compound, space group, case, functional, result, experiment
As4CsN3O6, P6/mmm, -, r2SCAN+D3(BJ), CBM effective mass 0.43 m_e, -
NbSe6Sn2, C2/m, at 1 gigapascals, rev-vdW-DF2, DOS near EF (about ±0.2 eV) 0.295 states/eV per atom, -
In5P3Sb2, Imm2, -, DFT (r2SCAN), first-shell In bond distance (max.) 2.822 Å, -
scheelite-type potassium pertechnetate, -, "(001) biaxial strain, ε∥ = +1.6%, ε⊥ = 0", PET-OMat-S (machine-learned potential), strain-induced change in total energy 1.205 meV per atom; average of the two in-plane principal stresses (tension taken as positive) 0.634 GPa, -
A15 V3Au, Pm-3n, -, HSEsol, calculated bandgap 0.0 eV, "band gap 0 eV (A15, a metal, no gap)"
B2 MnNi, Pm-3m, -1% axial strain in the [001] direction, DFT (r2SCAN), DOS near EF (about ±0.2 eV) 0.531 states/eV per atom; mean carrier speed at the Fermi energy 4.168 10⁵ m/s; spin polarisation near the Fermi level -39.49 %; highest spin moment of any atom 3.872 μ_B; strain-induced change in total energy 0.490 meV per atom; uniaxial tensile stress (negative in compression) -1.120 GPa, -
Fe5Ge, P-3m1, -, DFT (LDA), net magnetization 1.6 μ_B/atom, -
Nb2S4Se2W, P3m1, -, r2SCAN+D3(BJ), formation energy per atom -1.0 eV atom⁻¹, -